Computed values

According to r²SCAN on HSE06 geometries, Fe on Ga's site next to S on N's site in wurtzite GaN in P63mc (charge 0, spin 2, about Cs symmetry, nucleus: Ga with 4 N at 1.91 to 1.97 Å, 3.15 Å from the atom with the most spin, mean of 2 alike) has an e²qQ/h for ⁶⁹Ga of -9.35 MHz and a Voronoi spin population of the atom of 0.009 electrons.